m-ZrO2, chlorine-fluorine pair (Cl_O–F_O), charge -1, spin 1/2, on the O site with 3 Zr at a mean 2.09 Å and the O site with 3 Zr at a mean 2.09 Å, about C1 symmetry, nucleus: Cl with 4 Zr at 2.41 to 3.04 Å, 1 F at 2.64 Å and 3 O at 2.64 to 2.76 Å, part of the defect, 2.49 Å from the atom with the most spin by r2SCAN on HSE06 geometries (remark: this charge is never the stable one; the isotropic part lacks core polarization; in a test radical the isotropic part was over 25% off the all-electron value) → ³⁵Cl isotropic hyperfine coupling constant -0.36 MHz, ³⁵Cl dipolar hyperfine constant T (A∥ = a_iso + 2T) 0.44 MHz
sapphire (Al2O3), carbon-chlorine pair (C_O–Cl_O), charge 0, spin 1/2, about C1 symmetry, nucleus: Cl with 4 Al at 2.15 to 2.28 Å, part of the defect, 2.62 Å from the atom with the most spin by PBEsol on HSE06 geometries (remark: the isotropic part lacks core polarization; in a test radical the isotropic part was over 25% off the all-electron value) → ³⁵Cl isotropic hyperfine coupling constant 55.8 MHz, ³⁵Cl dipolar hyperfine constant T (A∥ = a_iso + 2T) 8.20 MHz